First-principles data

Formula, Space group, System, Method, Remark, Result
Pd2Si (palladium silicide), "P-62m, no. 189", "F bound to the Si vacancy, the lowest of the inequivalent Si sites, F next to 1 Si, host Si displaced off the lattice sites, including the vacancy's formation, F taken from F2 gas, removed Si referred to the pure element", RPBE on rescaled r2SCAN geometries, not checked against measurements, E_sol (no ZPE) 0.61 eV; dissolution energy with r2SCAN zero-point correction 0.63 eV
N on O's site with added F near the interface of amorphous SiO2 on amorphous InGaZnO4 (model 2), -, 6.4 Å into the amorphous InGaZnO4 from interface 1, DFT-r2SCAN, one site in one model; a metastable level in HSE06; the glass itself may hold the carrier; includes a wider rearrangement of the stack; its depth differs with its charge; the same calculation in HSE06 missed its lab check, "ε(0/-1) − E_VBM, a-InGaZnO4 0.81 eV"
AlH(CH3)2 + N2H4 → AlH(NH2NH)(CH3) + CH4 (gas-phase protonolysis), -, -, PW6B95-D3(BJ)//ωB97X-D3(BJ), -, Δ_rH(298 K) -108.5 kJ mol⁻¹
"CH3CH(CH3)NCHCHNC(CH2)CH3 adsorption on Ni-terminated δ-Ni2Si(100), axes ordered b < a < c", -, -, r2SCAN+rVV10//rev-vdW-DF2, the same calculation in rev-vdW-DF2 missed its lab check, "E_ads (negative if bound) -3.56 eV; ΔE_f (vs. CH4(g), NH3(g), H2(g)) 7.32 eV"